First-principles data

- dissociation step *RuH(PF3)3 → *RuH(PF3)2 + *PF3 on the (0001) facet of Ru: harmonic transition-state theory on RPBE//rev-vdW-DF2 (remark: an earlier saddle may be higher) log10(k_f/s⁻¹) at 200 °C 4.9, log10(k_f/s⁻¹) at 300 °C 6.2, log10(k_f/s⁻¹) at 400 °C 7.1
- surface decomposition of SiClOH* to SiOH* + Cl* on the Si termination of Mo3Si(110): harmonic transition-state theory on RPBE//rev-vdW-DF2 log10(k_f/s⁻¹) at 200 °C 9.1, log10(k_f/s⁻¹) at 300 °C 9.9, log10(k_f/s⁻¹) at 400 °C 10.4, base-10 logarithm of the per-site reverse rate constant in s⁻¹ at 300 °C and unit coverages 9.8
- reaction NiCl2(a) → NiCl(a) + Cl(a) on δ-Ni2Si(100), Ni termination, b < a < c axis convention: harmonic transition-state theory on r2SCAN+rVV10//rev-vdW-DF2 (remark: the same calculation in rev-vdW-DF2 missed its lab check on barriers) log10(k_f/s⁻¹) at 200 °C 10.4, log10(k_f/s⁻¹) at 300 °C 10.8, log10(k_f/s⁻¹) at 400 °C 11.1, base-10 logarithm of the per-site reverse rate constant in s⁻¹ at 300 °C and unit coverages 8.7, log10 of the fraction of gas-phase collisions with the surface that lead to reaction at 300 °C 0.0
- CH3CH2CH2* → CH3CH2CH* + H* on the Al-terminated θ-CuAl2(001) surface: harmonic transition-state theory on optB88-vdW//rev-vdW-DF2 (remark: the same calculation in rev-vdW-DF2 missed its lab check on barriers) log10(k_f/s⁻¹) at 200 °C -1.8, log10(k_f/s⁻¹) at 300 °C 0.8, log10(k_f/s⁻¹) at 400 °C 2.6, base-10 logarithm of the per-site reverse rate constant in s⁻¹ at 300 °C and unit coverages 0.0
- the reaction Ta(HF)(NH)* → Ta(NH)* + HF* on N-terminated ε-TaN(10-11): harmonic transition-state theory on r2SCAN+rVV10//rev-vdW-DF2 (remark: the same calculation in rev-vdW-DF2 missed its lab check on barriers; the barrier may be far too high, as the path may not begin at the reactant's lowest pose; only an estimate, as no saddle converged; a reactant or product has no intact minimum; further bonds break past the saddle) log10(k_f/s⁻¹) at 200 °C 7.0, log10(k_f/s⁻¹) at 300 °C 8.2, log10(k_f/s⁻¹) at 400 °C 9.0
- elementary step CH4* → CH3* + H* on CH3-precovered Rh(111) (7.9 CH3/nm²), 1.01 nm² cell: harmonic transition-state theory on rev-vdW-DF2 (remark: this method missed its lab check on clean surfaces' barriers; the barrier may be too high, as the path starts above the reactants' lowest state; the layer rearranges into a higher form than its reference, and a lower one may exist; the search may have missed a lower arrangement of the layer) log10(k_f/s⁻¹) at 200 °C -6.0, log10(k_f/s⁻¹) at 300 °C -3.3, log10(k_f/s⁻¹) at 400 °C -1.4, log10 of the reactive uptake coefficient at 300 °C, excluding site blocking by the layer -14.9
- step NH3* + Br* → NH2* + HBr* on the Si-terminated (111) facet of the C54 phase of TiSi2: harmonic transition-state theory on RPBE//rev-vdW-DF2 log10 of the forward rate constant in s⁻¹ at 200 °C, per site at unit coverages 2.0, log10 of the forward rate constant in s⁻¹ at 300 °C, per site at unit coverages 3.8, log10 of the forward rate constant in s⁻¹ at 400 °C, per site at unit coverages 5.1, base-10 logarithm of the per-site reverse rate constant in s⁻¹ at 300 °C and unit coverages 8.9
- SiF2I2* → SiF2I* + I* step on the Si-terminated PtSi(011) slab (axes b < a < c): harmonic transition-state theory on r2SCAN+rVV10//rev-vdW-DF2 (remark: the same calculation in rev-vdW-DF2 missed its lab check on barriers; the barrier may be too low, as DFT didn't follow the whole path) log10(k_f/s⁻¹) at 200 °C 10.2, log10(k_f/s⁻¹) at 300 °C 10.7, log10(k_f/s⁻¹) at 400 °C 11.1, base-10 logarithm of the per-site reverse rate constant in s⁻¹ at 300 °C and unit coverages -4.7, log10 of the fraction of gas-phase collisions with the surface that lead to reaction at 300 °C -2.0
- dissociation step *CH3CO → *CH3 + *CO on the (0001) facet of Co: harmonic transition-state theory on rev-vdW-DF2 (remark: this method missed its lab check on barriers) log10(k_f/s⁻¹) at 200 °C 5.0, log10(k_f/s⁻¹) at 300 °C 6.5, log10(k_f/s⁻¹) at 400 °C 7.6, base-10 logarithm of the per-site reverse rate constant in s⁻¹ at 300 °C and unit coverages 0.0
- the reaction SiCl2* → SiCl* + Cl* on Mo(110): harmonic transition-state theory on rev-vdW-DF2 (remark: this method missed its lab check on barriers; further bonds break past the saddle) log10(k_f/s⁻¹) at 200 °C 12.5, log10(k_f/s⁻¹) at 300 °C 12.5, log10(k_f/s⁻¹) at 400 °C 12.5, base-10 logarithm of the per-site reverse rate constant in s⁻¹ at 300 °C and unit coverages 1.2, log10 of the fraction of gas-phase collisions with the surface that lead to reaction at 300 °C 0.0
- bond cleavage in MoO(NH)Cl3* yielding MoONCl3* and H* on the Mo/N-terminated (001) facet of β-phase Mo2N: harmonic transition-state theory on optB88-vdW//rev-vdW-DF2 (remark: the same calculation in rev-vdW-DF2 missed its lab check on barriers; a much lower path may exist) log10(k_f/s⁻¹) at 200 °C -3.3, log10(k_f/s⁻¹) at 300 °C -0.2, log10(k_f/s⁻¹) at 400 °C 1.9, base-10 logarithm of the per-site reverse rate constant in s⁻¹ at 300 °C and unit coverages 4.0
- reaction Ti(CH3CH(CH3)O)2(NH2)* → Ti(CH3CH(CH3)O)2* + NH2* on N/Ti-terminated TiN(100): harmonic transition-state theory on RPBE//rev-vdW-DF2 log10(k_f/s⁻¹) at 200 °C -0.6, log10(k_f/s⁻¹) at 300 °C 1.7, log10(k_f/s⁻¹) at 400 °C 3.4, base-10 logarithm of the per-site reverse rate constant in s⁻¹ at 300 °C and unit coverages 9.1